Computed values

Compound	Space group	System	Method	Strain energy per atom [meV per atom]	Average in-plane stress (tensile positive) [GPa]
trigonal Hf$_2$Zr$_2$SSe$_7$	P3m1	+1.5% (0001) biaxial strain	rev-vdW-DF2	4.487	1.956